DFT results

Compound & Space group & Theory & States at the Fermi level [per eV per atom] \\
\hline
CrPt8Ga2 & C2/m & r²SCAN & 0.72 \\
BaIr$_4$As$_{12}$ & Im$\bar{3}$ & r²SCAN & 0.55 \\